DFT results

LDA run on HfMoN2 [P-3m1], +2% biaxial strain in the (0001) plane, other dimensions held (remark: doubtful) finished: total energy per atom referenced to zero strain = 17.62 meV/atom
r²SCAN run on TiVSi4 [F222], +2% biaxial strain in the (100) plane, other dimensions held finished: density of states N(E) averaged over approximately EF ± 0.2 eV = 0.346 states/eV per atom, total energy per atom referenced to zero strain = 13.51 meV/atom, average in-plane normal stress (+ tensile, − compressive) = 7.798 GPa